DFT results

When rock-salt MgO with 8 Be for Mg in 16 formula units (lowest arrangement found, stress-free) is calculated with DFT-LDA (remark: not checked against measurements; the rock-salt cell is probably only metastable; the rock-salt cell is far from its ideal form), the energy with respect to 0.5 rock-salt MgO + 0.5 wurtzite BeO is 429.9 meV per formula unit.